Task: estimate the GGA-PBEsol result for Ti6TlSnC2 (space group Fm-3m).
Answer: average volume per atom 14.8 Å^3/atom

Task: estimate the GGA-PBEsol result for a neutral N interstitial in ScZr6N8 (space group Fm-3m) (30-atom cell).
Answer: density of states within about 0.4 eV of the Fermi energy 0.203 states/eV per atom

Task: estimate the r²SCAN result for Ga7AlAs8 (space group R3).
Answer: cell parameter a 9.851 Å and lattice parameter c 12.05 Å

Task: estimate the PET-OMat-S (machine-learned potential) result for the (11-20) surface of BaAgBi (space group P-6m2) (4.9 Å film).
Answer: γ_surf 0.48 J/m2

Q: What does r²SCAN+D3(BJ) give for Mg3Y2Au4 (space group P-3m1)?
A: The density of states within about 0.2 eV of the Fermi energy is 0.529 states/eV per atom.

Task: estimate the r²SCAN+rVV10 result for SrSbO2Cl(010) (space group P2_1/m) (12.5 Å slab).
Answer: conduction band minimum below the vacuum level 1.88 eV

Q: What does GGA-PBEsol give for HfBi2Sb (space group Cmc21)?
A: The longitudinal sound speed in the polycrystalline material is 3.297 km/s, the transverse sound velocity v_t of the polycrystalline aggregate is 1.816 km/s and the Debye characteristic temperature from elastic data is 203.6 K.

Task: estimate the optPBE-vdW result for scandium sesquitelluride(0001) (space group R-3c) (6.6 Å slab).
Answer: conduction band minimum below the vacuum level 4.39 eV

Task: estimate the GGA-PBEsol result for CaMnSb2(100) (space group P4/nmm) (6.4 Å slab) (remark: not the ground state).
Answer: mean NN distance 2.811 Å, film thickness measured between the outermost atomic centers 4.559 Å and minimum interatomic distance 2.519 Å

Q: What does GGA-PBEsol give for Ca3PtAl3Sn2 (space group P-62m)?
A: The single-crystal elastic constant C33 is 119.9 GPa, the single-crystal elastic constant C44 is 62.18 GPa, the VRH Poisson's ratio is 0.235, the longitudinal sound speed in the polycrystalline material is 4.806 km/s, the transverse sound velocity v_t of the polycrystalline aggregate is 2.828 km/s and the Debye characteristic temperature from elastic data is 333.0 K.

Q: What does GGA-PBEsol give for MgZrCo4 (space group F-43m)?
A: The density of states within about 0.4 eV of the Fermi energy is 1.212 states/eV per atom, the spin polarization near E_F is -42.67 % and the highest spin moment of any atom is 0.888 Bohr magnetons.

Q: What does r²SCAN give for SrTlO2Br(010) (space group P2_1/m) (8.7 Å slab)?
A: The IP is 5.79 eV.

Q: What does mBEEF give for neutral interstitial hydrogen in potassium astatide (space group Fm-3m) (simulation box of 32 atoms)?
A: The total spin magnetic moment of the cell is 1 Bohr magnetons.

Task: estimate the HSE result for CdH2F4 (space group Fddd).
Answer: onset energy of strong light absorption (abs. coeff. 10/μm) 8.047 eV, optical reflectance for 589 nm light 2.599 %, refractive index at 589 nm 1.384, extinction coefficient at 589 nm 0.000, refractive index at 193 nm 1.477 and extinction coefficient at 193 nm 0.000

Q: What does r²SCAN+SOC give for V7Sn(100) (space group I4/mmm) (10.6 Å slab)?
A: The density of states within about 0.2 eV of the Fermi energy is 1.291 states/eV per atom.

Task: estimate the r²SCAN result for the (001) surface of Sc5Si2Te2 (space group Cmce) (10.8 Å film).
Answer: computed electronic band gap 0.00 eV